First-principles data

AlWO2Cl4 [C2/m] by r2SCAN+U+rVV10 → bulk modulus 46 GPa
LiGa3GeBiSb [P3m1] by r2SCAN+D4 → bulk modulus 52 GPa
Heusler TiMnCo2 [Fm-3m] by r2SCAN → bulk modulus 168 GPa
InSnSb [I-4m2] by r2SCAN+rVV10 → bulk modulus 43 GPa
V2MoO8 [C2/m] by r2SCAN+rVV10 → bulk modulus 174 GPa
K2NiF4-type Sr2HfO4 by r2SCAN → bulk modulus 133 GPa
FeTaO4 [P2/c] by r2SCAN+U+rVV10 → bulk modulus 214 GPa
Co2TaO6 [P42/mnm] by r2SCAN → bulk modulus 259 GPa